First-principles data

MgZnSiO4 in Pnma, #62 by r2SCAN -> net magnetization 0.00 μ_B/atom